MoAg₂K₈S₈(101̄) surface [C2] | r2SCAN (remark: perhaps lowered by a distortion) | surface energy: 0.32 J/m^2
chalcopyrite magnesium silicon arsenide(102) surface [I4̄2d] | r2SCAN | surface energy: 0.75 J/m^2
AlO(NO3) [F-43m], (100) surface | r2SCAN | surface energy: 0.09 J/m^2
Na₂KSb(110) surface [Fm3̄m] | r2SCAN | surface energy: 0.41 J/m^2
Th₂MnN₃(001) surface [Immm] | PBEsol | surface energy: 1.50 J/m^2
MgGeBi₂(111) surface [I4̄2d] | r2SCAN+rVV10 | surface energy: 0.52 J/m^2
BaCaSi [P-62m], (0001) surface | r2SCAN | surface energy: 0.70 J/m^2
Co3NiAlSi3 [P1], (011) surface, no spin | r2SCAN | surface energy: 2.26 J/m^2
IrNiBaRbO₆(101̄1) surface [R3̄m] | r2SCAN (remark: may be polar) | surface energy: 0.66 J/m^2
Cd₂PF(001) surface [I4₁/amd] | r2SCAN+rVV10 | surface energy: 0.37 J/m^2
Sn₂PbHg₃NaK₅(010) surface [Amm2] | r2SCAN+rVV10 | surface energy: 0.28 J/m^2
CoMo(100) surface [P4/mmm] | r2SCAN | surface energy: 3.17 J/m^2